First-principles data

| crystal | system | theory | remark | Si Bader charge (ground state) [e] | Si Bader charge (core-hole state, incl. hole charge) [e] | adsorbate's uptake of Bader electrons in response to core ionisation (overstates the charge transfer) |
|---|---|---|---|---|---|---|
| hydroxylated anatase TiO2(001) at a terminal OH coverage of 4.7 nm⁻² | Si atom (in H2ISi; bonded to 2 H and I, and to O of the surface) of reacted SiH2I2 (split into H2ISi (on O) and I (on Ti)), coverage 0.78 per nm² | r²SCAN on r²SCAN+rVV10 geometries | the real surface's full reconstruction is left out; other products may be lower | 2.67 | 1.91 | 0.33 |